| Formula | Theory | Remark | Result |
|---|---|---|---|
| pseudomorphic Ta on Rh(111) | rev-vdW-DF2 | the same calculation in r2SCAN+rVV10 missed its lab check on wetting | per-atom energy of deposited monolayer 1 relative to the unstrained bulk metal (negative if the film wets the substrate) 0.19 eV; formation energy per atom of monolayer 2 relative to the unstrained bulk metal 0.26 eV; formation energy per atom of monolayer 3 relative to the unstrained bulk metal 0.48 eV; excess surface energy of the monolayer-covered substrate over the bare substrate, bulk-metal reference 0.48 J m-2; adsorption energy per atom of the first monolayer, free-atom reference (positive = exothermic) 8.07 eV; energy per atom for the first ML to go subsurface, under the outermost substrate layer -0.96 eV |
| pseudomorphic Fe on clean TaC(100) | RPBE | the same calculation in r2SCAN+rVV10 missed its lab check on wetting | per-atom energy of deposited monolayer 1 relative to the unstrained bulk metal (negative if the film wets the substrate) 0.96 eV; formation energy per atom of monolayer 2 relative to the unstrained bulk metal -0.49 eV; formation energy per atom of monolayer 3 relative to the unstrained bulk metal 0.18 eV; excess surface energy of the monolayer-covered substrate over the bare substrate, bulk-metal reference 1.55 J m-2; adsorption energy per atom of the first monolayer, free-atom reference (positive = exothermic) 3.31 eV |
| pseudomorphic Pd on Ir(110) | r²SCAN+rVV10 | this method missed its lab check on wetting; this method wrongly makes the bulk metal magnetic | per-atom energy of deposited monolayer 1 relative to the unstrained bulk metal (negative if the film wets the substrate) -0.63 eV; formation energy per atom of monolayer 2 relative to the unstrained bulk metal -0.17 eV; formation energy per atom of monolayer 3 relative to the unstrained bulk metal 0.09 eV; excess surface energy of the monolayer-covered substrate over the bare substrate, bulk-metal reference -0.98 J m-2 |
| Ni grown pseudomorphically on Ag(110) | rev-vdW-DF2 | the same calculation in r2SCAN+rVV10 missed its lab check on wetting | per-atom energy of deposited monolayer 1 relative to the unstrained bulk metal (negative if the film wets the substrate) 1.16 eV; excess surface energy of the monolayer-covered substrate over the bare substrate, bulk-metal reference 1.55 J m-2; energy per atom for the first ML to go subsurface, under the outermost substrate layer -0.20 eV |
| Au grown pseudomorphically on Hf(0001) | r²SCAN+rVV10 | this method missed its lab check on wetting; the slab's magnetism may be an artefact | per-atom energy of deposited monolayer 1 relative to the unstrained bulk metal (negative if the film wets the substrate) -0.98 eV; formation energy per atom of monolayer 2 relative to the unstrained bulk metal 0.10 eV; formation energy per atom of monolayer 3 relative to the unstrained bulk metal 0.24 eV; excess surface energy of the monolayer-covered substrate over the bare substrate, bulk-metal reference -1.79 J m-2; adsorption energy per atom of the first monolayer, free-atom reference (positive = exothermic) 4.80 eV; energy per atom for the first ML to go subsurface, under the outermost substrate layer 0.63 eV |
| pseudomorphic Pd on bare θ-TaN(0001), ending in Ta | r²SCAN+rVV10 | this method missed its lab check on wetting; the slab's magnetism may be an artefact; this method wrongly makes the bulk metal magnetic | per-atom energy of deposited monolayer 1 relative to the unstrained bulk metal (negative if the film wets the substrate) -1.24 eV; formation energy per atom of monolayer 2 relative to the unstrained bulk metal 0.12 eV; formation energy per atom of monolayer 3 relative to the unstrained bulk metal 0.22 eV; excess surface energy of the monolayer-covered substrate over the bare substrate, bulk-metal reference -2.68 J m-2 |
| Co grown pseudomorphically on Pt(110) | rev-vdW-DF2 | the same calculation in r2SCAN+rVV10 missed its lab check on wetting | per-atom energy of deposited monolayer 1 relative to the unstrained bulk metal (negative if the film wets the substrate) -0.04 eV; excess surface energy of the monolayer-covered substrate over the bare substrate, bulk-metal reference -0.06 J m-2; adsorption energy per atom of the first monolayer, free-atom reference (positive = exothermic) 5.21 eV; energy per atom for the first ML to go subsurface, under the outermost substrate layer 0.08 eV |
| Ru grown pseudomorphically on Pd(111) | PBEsol | the same calculation in r2SCAN+rVV10 missed its lab check on wetting | per-atom energy of deposited monolayer 1 relative to the unstrained bulk metal (negative if the film wets the substrate) 0.89 eV; formation energy per atom of monolayer 2 relative to the unstrained bulk metal -0.26 eV; formation energy per atom of monolayer 3 relative to the unstrained bulk metal -0.03 eV; excess surface energy of the monolayer-covered substrate over the bare substrate, bulk-metal reference 2.19 J m-2; adsorption energy per atom of the first monolayer, free-atom reference (positive = exothermic) 6.88 eV; energy per atom for the first ML to go subsurface, under the outermost substrate layer -0.58 eV |
| V grown pseudomorphically on Re(0001) | rev-vdW-DF2 | the same calculation in r2SCAN+rVV10 missed its lab check on wetting | per-atom energy of deposited monolayer 1 relative to the unstrained bulk metal (negative if the film wets the substrate) 0.06 eV; formation energy per atom of monolayer 2 relative to the unstrained bulk metal -0.07 eV; formation energy per atom of monolayer 3 relative to the unstrained bulk metal 0.10 eV; excess surface energy of the monolayer-covered substrate over the bare substrate, bulk-metal reference 0.15 J m-2; energy per atom for the first ML to go subsurface, under the outermost substrate layer -0.12 eV |
| pseudomorphic Al on Ir(100) | RPBE | the same calculation in r2SCAN+rVV10 missed its lab check on wetting | per-atom energy of deposited monolayer 1 relative to the unstrained bulk metal (negative if the film wets the substrate) -1.23 eV; formation energy per atom of monolayer 2 relative to the unstrained bulk metal -0.21 eV; formation energy per atom of monolayer 3 relative to the unstrained bulk metal -0.01 eV; excess surface energy of the monolayer-covered substrate over the bare substrate, bulk-metal reference -2.61 J m-2; adsorption energy per atom of the first monolayer, free-atom reference (positive = exothermic) 4.39 eV; energy per atom for the first ML to go subsurface, under the outermost substrate layer -0.27 eV |
| Ir grown pseudomorphically on Ru(0001) | RPBE | the same calculation in r2SCAN+rVV10 missed its lab check on wetting | per-atom energy of deposited monolayer 1 relative to the unstrained bulk metal (negative if the film wets the substrate) -0.28 eV; formation energy per atom of monolayer 2 relative to the unstrained bulk metal 0.09 eV; formation energy per atom of monolayer 3 relative to the unstrained bulk metal 0.03 eV; excess surface energy of the monolayer-covered substrate over the bare substrate, bulk-metal reference -0.69 J m-2; adsorption energy per atom of the first monolayer, free-atom reference (positive = exothermic) 6.81 eV; energy per atom for the first ML to go subsurface, under the outermost substrate layer 0.30 eV |
| pseudomorphic Mo/ML-WSe<sub>2</sub>, where ML denotes a single layer of WSe<sub>2</sub> | PBEsol | the same calculation in r2SCAN+rVV10 missed its lab check on wetting | per-atom energy of deposited monolayer 1 relative to the unstrained bulk metal (negative if the film wets the substrate) 3.56 eV; formation energy per atom of monolayer 2 relative to the unstrained bulk metal -0.67 eV; formation energy per atom of monolayer 3 relative to the unstrained bulk metal 1.27 eV; excess surface energy of the monolayer-covered substrate over the bare substrate, bulk-metal reference 6.15 J m-2; adsorption energy per atom of the first monolayer, free-atom reference (positive = exothermic) 3.56 eV |